Simulation summary

When a Sr7In3O2(100) slab (Cmmm) is calculated with r2SCAN, the E_surf is 0.59 J m⁻².

We ran r2SCAN on a Sc3MgN(310) slab (Pm-3m) and found that its E_surf is 1.55 J m⁻².

We ran r2SCAN on the (20-21) face of high tridymite (silica) (remark: may be polar) and found that its E_surf is 1.63 J m⁻². As measured, SiO2 (amorphous) has a mean surface energy of 0.26 J/m² (296 K, total surface energy (enthalpy), heat of solution).

We ran r2SCAN on a TmNi2RuBe2(130) slab (Cmmm) (non-spin-polarized) and found that its E_surf is 2.32 J m⁻².

When the (001) surface of V5B6 (Amm2) is calculated with r2SCAN, the E_surf is 3.93 J m⁻².

When a HfTa3N6(30-1) slab (P21/m) is calculated with r2SCAN, the E_surf is 1.09 J m⁻².

When the (130) surface of Hf3P (I-4) is calculated with r2SCAN, the E_surf is 2.08 J m⁻².

When a TaNiB(11-21) slab (P-62m) (non-spin-polarized) is calculated with r2SCAN, the E_surf is 2.98 J m⁻².